Q: What does r2SCAN+rVV10 give for digallium pentatelluride (Ga₂Te₅) (space group I4/m, tetragonal)?
A: The modulus of rigidity (G) is 21 GPa and the modulus of elasticity is 49 GPa.

Q: What does DFT-r2SCAN give for YHfOs₄ (space group P6₃mc, hexagonal) (non-spin-polarized)?
A: The mean atomic volume is 17.2 A^3/atom.

Q: What does r2SCANh give for Ag₁₆Al₁₆GeTe₇S₂₄ (space group P2, monoclinic)?
A: The theoretical band gap in the presence of spin-orbit coupling is 1.16 eV, the mass density is 4.36 g/cm3 and the energy relative to competing phases is 79 meV atom⁻¹.

Task: estimate the r2SCAN+rVV10 result for Na₃HI₂ (space group Pnma, orthorhombic).
Answer: mean atomic volume 26.8 A^3/atom

Task: estimate the DFT-HSE06 result for NaY₂PS₂ (space group P3̄m1, trigonal).
Answer: theoretical minimum direct band gap 2.40 eV and theoretical band gap in the presence of spin-orbit coupling 1.41 eV

Q: What does DFT-r2SCAN give for CuTaW₃S₈ (space group P6₃/mmc, hexagonal) (face: (0 0 1))?
A: The weighted surface energy of the Wulff shape is 0.46 J/m^2, the relative area of the most exposed facet family in the Wulff construction is 64 %, the Wulff shape flatness is 5.45, the elongation of the equilibrium crystal shape is 1, the sphericity of the equilibrium crystal shape is 0.60 and the formation energy of a 5 nm nanoparticle is -0.779 eV/atom.

Q: What does DFT-r2SCAN give for Ti6WN8 (space group Fm-3m)?
A: The K_0 is 264 GPa.

Q: What does r2SCAN+rVV10 give for Bi6Te2S (space group P-3m1)?
A: The K_0 is 34 GPa.

Q: What does DFT-r2SCAN give for Sc₁₅CmO₂₄ (space group R3̄, rhombohedral)?
A: The mean atomic volume is 12.2 A^3/atom.

Q: What does r2SCAN+rVV10 give for Cd2Al2Te5 (space group C2)?
A: The mass density is 5.16 g/cm3, the energy relative to competing phases is 13 meV atom⁻¹ and the atomisation energy per atom is 3.05 eV/atom.

Q: What does DFT-r2SCAN give for ScW₂AlB₄ (space group P6₃/mmc, hexagonal)?
A: The K_0 is 231 GPa.

Q: What does DFT-r2SCAN give for Lu3Y3MoSb2 (space group P-62m)?
A: The K_0 is 68 GPa.